Calculated properties

According to PET-OMat-S (machine-learned potential), TaNbMo2O8 (space group P-1) has a G_Hill of 100.9 GPa, an aggregate Young's modulus Y (VRH) of 262.4 GPa and a Γ-point frequency of the computational cell's topmost phonon branch of 734.3 cm-1. At the PBE0@PBE level, CaSrO4(100) surface (space group I422) (9.7 Å film) shows a calculated E_gap of 4.78 eV. At the PBE level, Hf4Zr2C5N (space group Pm) (remark: doubtful: it includes the strain energy of another functional's geometry) shows a mixing enthalpy with respect to P2/m Hf2ZrN3 and P2/m Hf2ZrC3 of -39.13 meV/atom. At the PBEsol level, Y2HfB6 (space group R-3m) shows an atomic volume of 11.1 Å³/atom. According to PBE, Pd (palladium) (space group Fm-3m) (remark: doubtful: the average over energy may be far from the value at the Fermi level itself, and can even change the other way) has an electronic DOS in a window of about ±0.4 eV centered on the Fermi energy of 1.670 states/eV per atom. At the PBEsol level, a substitutional N impurity at the C site (site 1 of 2) in Si3C2Ge (space group P2_1) (1 in 8) shows a substitution energy of -0.70 eV. According to PET-OMat-S (machine-learned potential), TaV4WC6 (space group P-6) has a ΔE_f of -0.21 eV/atom. At the vdW-DF-C09 level, a substitutional P impurity at the O site in scheelite strontium tungstate (space group I4_1/a) (1 in 16) shows a total spin moment per cell of 1 μB and a maximum spin magnetic moment on a single atom of 0.633 μB. According to PBEsol, neutral Nb on the Zr site in HfNbZr2O8 (space group Fmm2) (24-atom cell) (remark: doubtful: the average over energy may be far from the value at the Fermi level itself, and can even change the other way) has an electronic DOS in a window of about ±0.4 eV centered on the Fermi energy of 0.401 states/eV per atom. According to PBE, Fe3Ni2 (space group P4/mmm) has a unit cell dimension a of 2.496 Å and a lattice parameter c of 18.29 Å. At the revPBE level, a (110) film of AlSb (about 8 Å thick, with Bi for the outermost Sb) shows an electronic DOS in a window of about ±0.2 eV centered on the Fermi energy of 0.348 states/eV per atom. At the r2SCAN level, tetragonal silicon disulfide(110) surface (space group I-42d) (9.5 Å film) shows a calculated lowest direct band-gap energy E_dir of 2.837 eV. According to WC, AlScO3 (space group R32) has a calculated E_gap of 4.37 eV. According to revPBE+D3(BJ), fluorite-type lanthanum dihydride(110) surface (space group Fm-3m) (4.0 Å film) has an electronic DOS in a window of about ±0.2 eV centered on the Fermi energy of 0.436 states/eV per atom. According to PBEsol, a substitutional Ge impurity at the B site (site 2 of 3) in CrAlB3 (space group Cm) (1 in 18) has an electronic DOS in a window of about ±0.4 eV centered on the Fermi energy of 0.266 states/eV per atom. According to PBE+D3(BJ), a sheet of MoReS4 (space group Pmma) (1 layer) has an average nearest-neighbor distance of 2.391 Å, a thickness d from the bottommost to the topmost atom of 3.303 Å, a unit cell dimension a of 3.102 Å and a lattice constant b of 5.493 Å. According to WC, ZrTiSi2(100) surface (space group Pmn2_1) (7.5 Å film) (remark: doubtful: it includes the strain energy of another functional's geometry) has a γ_surf of 2.10 J/m^2. At the r2SCAN level, B2 CoFe(110) surface (16.1 Å film) shows a magnetic moment of 2.39 μB per atom. According to PET-OMat-S (machine-learned potential), TaW3CN3 (space group P3m1) has a bulk modulus of 354 GPa. At the PBEsol level, BaCdPF(100) surface (space group P4/nmm) (8.7 Å film) shows a VBM depth below vacuum of 3.65 eV. At the LAK level, Hg2ZnS2Se (space group P3m1) shows a calculated occupied-unoccupied gap of 0.130 eV. According to optB88-vdW, the (100) surface of HfNF (space group Pmn21) (6.6 Å film) has an electron affinity (EA) of 2.79 eV. According to PBE, the (110) surface of In2Si2O7 (indium disilicate) (space group C2/m) (5.2 Å film) has a γ_surf of 0.81 J/m^2. According to PBEsol, WSiC2(11-20) surface (space group P3m1) (9.3 Å film) has a γ_surf of 2.26 J/m^2. According to PBEsol, W2MoSi6(100) surface (space group C2/m) (7.8 Å film) has an electronic DOS in a window of about ±0.2 eV centered on the Fermi energy of 0.531 states/eV per atom. At the PET-MAD-S 1.6 (machine-learned potential) level, Hf2TaNbC4 (space group P4/mmm) shows a C44 of 128.0 GPa. At the r2SCAN level, ScGaIn2O6 (space group R3) shows an atomic volume of 11.7 Å³/atom. At the r2SCAN level, CrTi3ZrN5(110) surface (space group I4mm) (4.3 Å film) (remark: doubtful: it includes the strain energy of another functional's geometry) shows a γ_surf of 1.43 J/m^2. According to PBEsol, PtSe (space group P4_2/m) has an atomic volume of 19.5 Å³/atom. At the HSE06@PBE level, scheelite-type barium tungstate(001) surface (9.7 Å film) shows a VBM depth below vacuum of 8.17 eV. At the LDA level, an ultrathin sheet of MoSeTe (space group P6_3mc) (1 layer) (remark: doubtful) shows an electron affinity (EA) of 4.33 eV. At the PBEsol level, a substitutional Al impurity at the Sn site (site 2 of 2) in SnSi4 (space group Cm) (1 in 6) (remark: doubtful) shows a total spin moment per cell of 0.154 μB and a maximum spin magnetic moment on a single atom of 0.012 μB.